{"formula": "CH3 on CoSi2(111), Si-terminated, precovered with iPr-amd (1.3 nm⁻²)", "case": "1.49 nm² cell, iPr-amd: N,N'-diisopropylacetamidinate", "xc": "rev-vdW-DF2", "remark": "this method missed its lab check on clean surfaces; the clean surface's cell may differ in width", "change in adsorption energy relative to the clean surface (positive = weaker binding) [eV]": 0.10}
{"formula": "low-cristobalite SiO2(101) carrying 2.4 TMS-capped sites (OSiMe3) and 2.4 OH per nm²", "case": "reaction O-H* + ZnEt2 → O-ZnEt* + C2H6 (first ligand exchange), cell area 1.63 nm²", "xc": "transition-state theory on HSE06-D3(BJ)//r2SCAN+rVV10 with a ωB97M-V cluster correction", "remark": "r2SCAN+rVV10 missed its lab check on barriers", "common logarithm of the rate coefficient in s⁻¹ for reaction from the adsorbed state at T = 300 °C": 3.9, "common logarithm of the rate coefficient in s⁻¹ for reaction from the adsorbed state at T = 400 °C": 5.1}
{"formula": "amorphous HfO2 with a surface fluorine density of 6.7 nm⁻²", "case": "S atom (bonded to 2 H, and to Hf of the surface) of intact adsorbed H2S, adsorbate coverage of 0.84 per nm²", "xc": "r2SCAN on r2SCAN+rVV10 geometries", "remark": "one small patch, and a learned potential made the glass; the surface is metastable, as it has a lower form", "net Bader charge of the sulfur atom in the ground state [e]": 0.06, "Q_Bader of S (final state, incl. core-hole charge) [e]": -0.02, "adsorbate Bader electron gain in the core-hole state (overstates charge transfer)": 0.15}
{"formula": "bare Mo(110)", "case": "band of the rock of CH3 bonded to C (mixed with the bend of CH bonded to two C and N; the 4th highest in wavenumber of 8 such; 2 modes per cell) at the reacting site after the step SiH3(NiPr2) → SiH3* + NiPr2*, 1.1 nm² cell", "xc": "r2SCAN+rVV10", "remark": "the product may have lower forms", "fraction of the band's vibrational character from the assigned motion [%]": 65}
{"formula": "Co_Si at the (211) twin boundary in C11b WSi2", "case": "lowest-energy site, one solute atom per 0.85 nm²", "xc": "r²SCAN", "remark": "may not be fully relaxed", "distance from the Co solute to the nearest Si atom [Å]": 2.18, "distance from the Co solute to the nearest W atom [Å]": 2.59, "Bader charge of the Co solute [e]": -1.05, "magnetic moment of the Co solute (Hirshfeld) [Bohr magnetons]": 0.00, "volume of the Voronoi polyhedron around the Co solute [Å^3]": 12.4}
{"formula": "Si–H bond cleavage in SiH2(OH)-H by OH⁻ in aqueous solution", "case": "extra explicit waters: 3, etchant: 1 M, mechanism: associative", "xc": "ωB97M-V/SMD//B3LYP-D4", "remark": "this method missed its lab check", "electronic energy change from the isolated reactants to the product complex [kJ mol⁻¹]": -129.0}
{"formula": "Ni2Si", "sg": "Pnma", "case": "P migration by the interstitial mechanism, at rest P takes a site of Si and pushes that atom out, at the highest saddle for diffusion in three dimensions, P next to 5 Ni and 2 Si", "xc": "r²SCAN", "shortest phosphorus-nickel distance [Å]": 2.00, "shortest phosphorus-silicon distance [Å]": 2.10, "P offset from the nearest ideal Ni position [Å]": 1.39, "jump length λ of the phosphorus atom [Å]": 1.62}
{"formula": "elemental ruthenium", "sg": "P6_3/mmc, No. 194", "case": "Si_Ru + C_i defect complex, cell with 96 lattice sites, defect–defect distance 4.50 Å, 1 bridging host atom, C 6-fold coordinated to Ru", "xc": "RPBE on rescaled r2SCAN geometries", "remark": "not checked against measurements; the interaction reaches far, so further shells and periodic images may matter", "E_bind (> 0 attractive, < 0 repulsive) [eV]": 0.115}
{"formula": "an adlayer of dmap on Al-terminated NiAl(100)", "case": "1.49 nm² cell, dmap: 1-dimethylamino-2-propoxide", "xc": "r2SCAN+rVV10//rev-vdW-DF2", "remark": "not checked against measurements", "average formation energy per adsorbate at a coverage of 0.7 nm⁻², relative to gas-phase CH4, H2O, NH3 and H2 [eV]": 2.16, "average formation energy per adsorbate at a coverage of 1.3 nm⁻², relative to gas-phase CH4, H2O, NH3 and H2 [eV]": 2.26, "average formation energy per adsorbate at a coverage of 2.0 nm⁻², relative to gas-phase CH4, H2O, NH3 and H2 [eV]": 2.39, "average formation energy per adsorbate at a coverage of 2.7 nm⁻², relative to gas-phase CH4, H2O, NH3 and H2 [eV]": 2.52, "average formation energy per adsorbate at a coverage of 3.3 nm⁻², relative to gas-phase CH4, H2O, NH3 and H2 [eV]": 2.87, "average formation energy per adsorbate at a coverage of 4.0 nm⁻², relative to gas-phase CH4, H2O, NH3 and H2 [eV]": 3.04}
{"formula": "the gas-phase dissociative electron attachment e⁻ + Mn(OH)(Me-amd) → Mn(Me-amd)⁻ + OH", "case": "Me-amd: N,N'-dimethylacetamidinato", "xc": "ωB97M-V//ωB97X-D3(BJ)", "remark": "not checked against measurements", "reaction threshold energy from thermochemistry at 0 K [eV]": 4.06}
{"formula": "IrSi", "sg": "Pnma", "case": "free-standing 0.83 nm thick (101) film, 12 atomic layers, both faces Ir-terminated and cut 0.21 Å above the next Si layer", "xc": "RPBE on rescaled r2SCAN geometries", "remark": "this method missed its lab check on elements' work functions", "electron work function [eV]": 4.47}
{"formula": "As on Si's site near the interface of SiO2 on Si0.75Ge0.25(001) strained to Si", "case": "at a depth of 1.2 Å in amorphous SiO2 from interface 1, 4-fold coordinated by O", "xc": "HISS", "remark": "one site in one model; includes a wider rearrangement of the stack; the same calculation in HSE06 missed its lab check", "thermodynamic charge transition level ε(+1/0) referenced to the Si0.75Ge0.25 valence band maximum [eV]": 0.45}
{"formula": "Al8SbAs7", "sg": "F-43m, No. 216", "case": "vanadium dopant on an Al site, site 16e of an ordered alloy, neighbours 3×As and 1×Sb, ⟨d⟩ = 2.49 Å, most favourable growth regime, elemental-referenced chemical potentials of -0.4 eV (V) and -0.32 eV (Al)", "xc": "r2SCAN with HSE06 band edges", "remark": "the defect may not keep this charge in a larger cell; not checked against measurements", "defect formation energy at the valence band maximum (q = +2) [eV]": 1.35}
{"formula": "gas-phase reaction Al(C2H5)F2 + HF → AlF3 + C2H6", "xc": "transition-state theory with Eckart tunneling on CCSD(T)//ωB97X-D3(BJ)", "remark": "the same calculation in ωB97M-V missed its lab check on rates; overstated, as the saddle lies below the reactants", "log10(k∞/cm³ molecule⁻¹ s⁻¹) at 100 °C": -11.2, "log10(k∞/cm³ molecule⁻¹ s⁻¹) at 200 °C": -11.6, "log10(k∞/cm³ molecule⁻¹ s⁻¹) at 300 °C": -11.8, "log10(k∞/cm³ molecule⁻¹ s⁻¹) at 400 °C": -12.0}
{"formula": "bare hexagonal La2O3(0001) surface", "case": "surface O atom (bonded to O and 3 La; 1.4 Å below the adsorbate-free surface's top heavy atom) beside reacted SF6 (split into F4S (on La) and 2 × F (on La)), adsorbate coverage of 0.83 per nm²", "xc": "r2SCAN+rVV10", "remark": "other products may be lower", "O–O bond length [Å]": 1.48, "minimum bond distance r_min(O–La) [Å]": 2.42, "longest O–La bond [Å]": 2.49}
{"formula": "amorphous indium gallium zinc oxide with an atomic ratio of In:Ga:Zn = 2:1:3", "case": "In atom (bonded to 5 O; 3.78 Å from the defect) at interstitial H (charge -1; as H on metal; nearest metals Ga at 1.6 Å, In at 2.1 Å, In at 2.9 Å, Zn at 3.4 Å and Ga at 3.7 Å)", "xc": "r²SCAN", "remark": "such values missed their lab check, which had only other elements; a learned potential made the glass; usually not the lowest form at this charge; includes a lasting rearrangement of the glass", "C_Q (e²qQ/h) of ¹¹⁵In [MHz]": 82, "EFG asymmetry parameter η": 0.78}